Simulation summary

crystal, case, theory, remark, attractive force drawing H3O back to the surface after 49.96 fs [eV/Å], attractive force drawing H3O back to the surface after 58.13 fs [eV/Å], attractive force drawing H3O back to the surface after 67.2 fs [eV/Å], attractive force drawing H3O back to the surface after 76.55 fs [eV/Å]
HBr-modified a-HfO2 (10.0 HBr per nm² added to the bare surface), "recoil ejection of H3O from the surface, single-trajectory MD, 6.074 eV outward-normal recoil of the intact H3O, which has no covalent bonds to the surface and its O 1.36 Å below the highest atom, 1.19 nm² cell, 0 K", r²SCAN molecular dynamics, a learned potential made the glass, 0.86, 0.79, 0.68, 0.64